Computed values

At the PBE level, RuZrN2 [R-3m, rhombohedral] (+1.2% shear strain between [0001] and [1-100]) shows a theoretical smallest valence-to-conduction band gap at the same k-point of 0.743 eV.
At the PBE level, NaCsGeAs2 [Ima2, orthorhombic] shows a theoretical smallest valence-to-conduction band gap at the same k-point of 0.868 eV.
At the PBE level, Mn2IrFe [Fm-3m, cubic] (-1% uniaxial strain along [001]) shows a calculated density of 11.69 g/cm3, an average nearest-neighbor distance of 2.547 Å, a minimum distance from Mn to its nearest neighbors of 2.547 Å, a maximum distance from Mn to its first-shell neighbors of 2.547 Å and an average lateral strain of 0.436 %.
According to PBEsol, Ni2CuZn3 [P4/mmm] (+2% biaxial strain in the (110) plane) has an average DOS within approximately ±0.2 eV of the Fermi level of 0.354 states/eV per atom, a strain energy of 5.636 meV atom⁻¹ and an average in-plane normal stress (+ tensile, − compressive) of 3.547 GPa.
Measurements on unstrained LaAlO3 (perovskite, R-3c) find a band gap of 5.6 eV. At the GW (G₀W₀@PBE) level, cubic LaAlO3 [Pm-3m] (+1.5% uniaxial strain along [111]) shows a theoretical band gap of 4.74 eV.
According to SevenNet-0 (machine-learned potential), TaP [P-62m, hexagonal] (remark: doubtful: it relaxed to a cell whose proportions differ from the given one's by over 8%) has a V/N of 17.2 Å³/atom.
According to LDA, Al2PAs [P3m1] (+1% uniaxial strain along [11-20]) (remark: without LO-TO splitting) has a highest Γ-point phonon frequency of 462 cm^-1.
At the PBE0 level, ordered CuAl0.5Ga0.5O2 [P-3m1, trigonal] shows a theoretical smallest valence-to-conduction band gap at the same k-point of 4.598 eV.